Computed values

crystal	case	theory	remark	result
pristine (0001) facet of α-phase Al$_{2}$O$_{3}$	Br atom (bonded to Ti, and to Al of the surface; Br-Ti 2.77 Å, Br-surface Al 2.39 Å; one of 2 alike) of intact adsorbed TiBr4, surface coverage 0.73 nm⁻²	HSE06 ΔSCF on r²SCAN+rVV10 geometries	not checked against measurements; partly dissociated, with a bond stretched by over 18%	ΔBE(Br 3d5/2) vs. Br bonded to Ti in TiBr$_{4}$(g) -1.69 eV
TiSi$_{2}$(001) (Strukturbericht C54, clean surface)	Br atom (bonded to Ti, and to Ti of the surface; Br-Ti 2.87 Å, Br-surface Ti 2.71 Å; one of 2 alike) of intact adsorbed TiBr4, surface coverage 0.64 nm⁻²	r²SCAN ΔSCF on r²SCAN+rVV10 geometries	not checked against measurements; the thin slab distorts; the surface is metastable, as it has a lower form; partly dissociated, with a bond stretched by over 18%	Br 3d5/2 BE shift (after adding the work function of the surface without adsorbates, reference: Br attached to Ti in TiBr$_{4}$ vapor) -3.33 eV; Br 3d5/2 BE shift, initial-state part (adsorbate-free surface WF added, reference: Br bonded to Ti in gas-phase TiBr$_{4}$) -1.19 eV; Br 3d5/2 BE shift due to final-state effects, referenced to Br bound to Ti in TiBr$_{4}$ vapor (WF of the adsorbate-free surface added to the BE) -2.14 eV